Within PBEsol, ordered Cd0.25Zn0.75Se0.5Te0.5 [R3m, rhombohedral] is found to have a bulk modulus of 53 GPa.

Within MACE-MPA-0 (machine-learned potential), Pt2Pd7 [P-31m] is found to have a bulk modulus of 170 GPa.

chalcopyrite silver selenogallate [I-42d, tetragonal] was studied in MACE-MPA-0 (machine-learned potential), where its bulk modulus equals 46 GPa. When it is measured, the bulk modulus is 59.8 GPa (chalcopyrite).

Within PET-OMat-S (machine-learned potential), Mo2TiSi2Ge4 [C2, monoclinic] is found to have a bulk modulus of 155 GPa.

ordered In0.875Ga0.125S [Pm, monoclinic] was studied in MACE-MPA-0 (machine-learned potential), where its bulk modulus equals 16 GPa.

the lithium niobium oxide Li6Nb2O7 [P-1, triclinic] was studied in MACE-MPA-0+D3(BJ) (machine-learned potential), where its bulk modulus equals 112 GPa.

Within PET-OMAD-S (machine-learned potential), Mg4Pt3 [R-3m] is found to have a bulk modulus of 97 GPa.

HfSi [C2/c] was studied in PBEsol, where its bulk modulus equals 161 GPa.

Within r²SCAN, BaTaO3 [Pm-3m] is found to have a bulk modulus of 196 GPa.

Within PBEsol, the titanium niobium boride TiNb2B2 [P4/mbm, tetragonal] is found to have a bulk modulus of 234 GPa.

Within PBEsol, Zr2Hf2SiC2 [Cmcm, orthorhombic] is found to have a bulk modulus of 179 GPa.

Within PBEsol, the Ru-Rh-Pt-Al compound RuRhPtAl3 [Amm2, orthorhombic] is found to have a bulk modulus of 215 GPa.

Within PET-OMat-S (machine-learned potential), the Rh-Pd compound RhPd8 [I4/mmm, tetragonal] is found to have a bulk modulus of 159 GPa.

Within PBEsol, the yttrium scandium oxide YScO4 [Cm, monoclinic] is found to have a bulk modulus of 170 GPa.

the strontium scandium copper telluride SrScCuTe3 [P21/m, monoclinic] was studied in PBEsol, where its bulk modulus equals 42 GPa.

Within PET-OMat-S (machine-learned potential), the La-Ir-Pd-Sn compound La3IrPd2Sn3 [P-62m, hexagonal] is found to have a bulk modulus of 86 GPa.

GaMg2PN4 [Pmn21, orthorhombic] was studied in HSE06, where its bulk modulus equals 174 GPa.

Sn4P5N3 [R3, rhombohedral] was studied in MACE-MPA-0 (machine-learned potential) (remark: doubtful: it relaxed to a cell whose proportions differ from the given one's by over 8%), where its bulk modulus equals 33 GPa.

Within PBEsol, the cesium potassium iridium fluoride Cs2KIrF6 [Fm-3m, cubic] is found to have a bulk modulus of 39 GPa.

the Sc-Pd-Ga compound ScPd7Ga2 [I4/mmm, tetragonal] was studied in PET-OMAD-S (machine-learned potential), where its bulk modulus equals 148 GPa.

Within SevenNet-0 (machine-learned potential), the Ca-Sn compound CaSn2 [R-3m, rhombohedral] is found to have a bulk modulus of 29 GPa.

Within PET-OMat-S (machine-learned potential), the Ir-Ga-Al compound IrGa4Al [I4/mcm, tetragonal] is found to have a bulk modulus of 100 GPa.

Within PBEsol, the calcium yttrium copper telluride CaYCuTe3 [P21/m, monoclinic] is found to have a bulk modulus of 41 GPa.

Within PBEsol, the Rh-Co-Ga compound Rh4CoGa5 [P4/mmm, tetragonal] is found to have a bulk modulus of 208 GPa.